Computed values

| compound | space group | case | theory | remark | result |
|---|---|---|---|---|---|
| wurtzite GaN | P63mc | B on Ga's site next to F on N's site, charge +2, Cs symmetry, local vibrational mode: the 3rd highest of 9, mostly of atoms other than the defect's B and F | HSE06 at r2SCAN's lattice | - | harmonic wavenumber 816 cm-1 |
| alpha-quartz silicon dioxide | - | phosphorus replacing silicon next to fluorine replacing oxygen, charge 0, C1 symmetry, local vibrational mode: the 3rd highest of 3, mostly of atoms other than the defect's P and F, in a phonon gap | RPBE at r2SCAN's lattice | its lab check passed, but had no case like this | harmonic wavenumber 878 cm-1 |
| InGaZnO4 | P2/m | Si on Ga's site next to a vacancy of O, Ga and Zn ordered in rows, charge +1, C1 but nearly Cs symmetry, local vibrational mode: the 2nd highest of 4, mainly a stretch of O-Si | RPBE at r2SCAN's lattice | its lab check passed, but had no case like this | harmonic wavenumber 872 cm-1 |
| diamond cubic silicon | Fd-3m | interstitial chlorine atom next to carbon at a substitutional site, charge +1, C1 symmetry, local vibrational mode: the 2nd highest of 3, mainly a stretch of Si-C | HSE06 at r2SCAN's lattice | - | harmonic wavenumber (64-site cell, one k-point) 623 cm-1 |
| AlN(10-10), with one NH2 on each top Al and one H on each top N | - | band of the antisymmetric Si-C stretch of CH3 bonded to Si (mixed with the rock of CH3 bonded to Si; one mode per cell) at the reacting site after the step N-H* + SiMe3(NMe2) → N-SiMe3* + HNMe2, 0.9 nm² cell | r2SCAN+rVV10 | the product may have lower forms | harmonic wavenumber 689 cm-1 |
| gaseous HfO2⁻ | - | doublet, anion of: hafnium dioxide | ωB97X-D3(BJ) | - | harmonic wavenumber (mode 1 of 3 in ascending order) 258 cm-1; harmonic wavenumber (mode 2 of 3 in ascending order) 785 cm-1; harmonic wavenumber (mode 3 of 3 in ascending order) 874 cm-1 |
| baddeleyite-type hafnia | - | carbon replacing oxygen next to barium replacing hafnium, charge +2, at a 3-fold site of O, C1 symmetry, local vibrational mode: the 3rd highest of 3 | HSE06 at r2SCAN's lattice | its lab check passed, but had no case like this; the structure may be metastable in r2SCAN; may lie within the host's longitudinal optical band | harmonic wavenumber 865 cm-1 |
| β-Si3N4(0001) with 6.0 NH2/nm² and 6.0 NH/nm² | - | gain peak (mostly the scissor of NH2 bonded to Mo) in the infrared difference spectrum (after less before, reacting groups only, field normal to the surface, 20 cm-1 line width) of the step N-MoCl4* + NH3 → N-MoCl3(NH2)* + HCl (earlier: MoCl5 binds at N-H and loses Cl as HCl; one surface proton had also moved), 1.5 nm² cell | r2SCAN+rVV10 | such values missed their lab check in r2SCAN+rVV10; the product may have lower forms | harmonic wavenumber 1515 cm-1 |